DFT results

We ran DFT (r2SCAN) on lithium hexatitanate (Li2Ti6O13) (C2/m, No. 12) and found that its elastic constant C44 is 59.3 GPa, its elastic constant C55 is 52.7 GPa, its elastic constant C66 is 8.1 GPa, its elastic constant C15 is 10.9 GPa, its elastic constant C25 is 3.9 GPa and its elastic constant C35 is 18.3 GPa. We ran r2SCAN+U on VAlGaF6 (P312, No. 149) and found that its m_e* is 1.10 m0. We ran DFT (r2SCAN) on In3Cu2PdMg3 (P-62m, No. 189) and found that its reflectance at 450 nm is 76 %, its reflectance at 550 nm is 73 %, its reflectance at 633 nm is 70 % and its reflectance at 650 nm is 69 %. We ran r2SCAN+rVV10 on Cd2AsBr (I-42d) and found that its m_e* is 0.12 m0. We ran r2SCAN+rVV10 on SrBaTeSe (R3m, No. 160) and found that its m_e* is 0.39 m0. When Pd4ScSr2Ge3 (P-4m2, No. 115) is calculated with DFT (r2SCAN), the bulk modulus K is 90 GPa. When Au2SbTe (R-3m) is calculated with DFT (r2SCAN), the n(Au 5d) per atom summed over filled states is 9.6, the occupied Au 5d band center relative to the Fermi level is -4.66 eV, the n(Sb 5s) per atom summed over filled states is 1.8, the occupied Sb 5s band center relative to the Fermi level is -9.37 eV, the n(Sb 5p) per atom summed over filled states is 3.3 and the occupied Sb 5p band center relative to the Fermi level is -3.54 eV. When Pd8Sn2Ge (Immm) is calculated with DFT (r2SCAN), the nearest-neighbour Pd–Ge distance is 2.42 Å, the nearest-neighbour Pd–Sn distance is 2.72 Å and the Pd–Pd nearest-neighbor distance is 2.77 Å. We ran DFT (r2SCAN) on ScPd6Cu (P4/mmm) and found that its nearest-neighbour Pd–Cu distance is 2.73 Å, its Pd–Pd nearest-neighbor distance is 2.73 Å and its nearest-neighbour Sc–Pd distance is 2.76 Å. We ran DFT (r2SCAN) on ZnPd2Ca (R-3m, No. 166) and found that its elastic constant C11 is 135 GPa, its elastic constant C12 is 55.5 GPa, its elastic constant C13 is 26.1 GPa, its elastic constant C33 is 69.6 GPa, its elastic constant C44 is 17.1 GPa and its elastic constant C14 is 9.0 GPa. When C6H9N5O4 (P-1, No. 2) is calculated with r2SCAN+rVV10, the mean net atomic charge of C from Bader analysis is 1.36 e, the mean net atomic charge of H from Bader analysis is 0.39 e, the mean net atomic charge of O from Bader analysis is -1.25 e and the mean net atomic charge of N from Bader analysis is -1.33 e. We ran r2SCAN+U+rVV10 on VMg2Br6 (C2/m, No. 12) and found that its total magnetic moment per atom is 0.00 μ_B/atom. When Ce2Fe2O5S2 (I4/mmm) is calculated with hybrid DFT (HSE06), the calculated band-gap energy is 1.27 eV. When ordered Ge0.4375Si0.5625 (Pm, No. 6) is calculated with DFT (r2SCAN), the mean Bader atomic volume of germanium is 22.8 Å^3 and the mean Bader atomic volume of silicon is 19.9 Å^3. When Cu8Zn (I4/mmm) is calculated with DFT (r2SCAN), the mean net atomic charge of Cu from Bader analysis is -0.03 e and the mean net atomic charge of Zn from Bader analysis is 0.24 e. When MoVP2 (P-3m1, No. 164) is calculated with DFT (r2SCAN), the ΔH_f is -0.79 eV/atom. When Ca2MnPuO6 (R-3) is calculated with r2SCAN+U, the ΔH_f is -2.96 eV/atom. We ran r2SCAN+U on Cu3Sr2BaO6 (P4/mmm, No. 123) and found that its mean net atomic charge of Ba from Bader analysis is 1.53 e, its mean net atomic charge of Sr from Bader analysis is 1.60 e, its mean net atomic charge of Cu from Bader analysis is 0.90 e and its mean net atomic charge of O from Bader analysis is -1.24 e. We ran DFT (r2SCAN) on AgPtBa2 (Amm2, No. 38) and found that its ρλ along the worst axis is 24.7 ×10⁻¹⁶ Ω m². When GaAgMgLa (F-43m, No. 216) is calculated with DFT (r2SCAN), the cell volume per atom is 23.0 Å³ per atom. When 2H delafossite cuprous chromite is calculated with r2SCAN+U, the m_n* parallel to the (001) plane is 1.2 m0 and the electron effective mass along c is 1.1 m0. When PtCoV2 (P4/mmm, No. 123) is calculated with r2SCAN+SOC, the MAE density is 0.69 MJ/m³ and the MAE is 0.22 meV per magnetic atom. When Ga2Au2ZrMg (P-6m2, No. 187) is calculated with DFT (r2SCAN), the shear modulus μ is 40.1 GPa, the Young's modulus is 107 GPa, the Poisson's ratio is 0.33, the calculated density is 9.89 g/cc, the modulus of hydrostatic compression is 102 GPa and the universal anisotropy index A^U is 1.3. When La5Ag4Au (P4/mmm) is calculated with DFT (r2SCAN), the bulk modulus K is 58 GPa.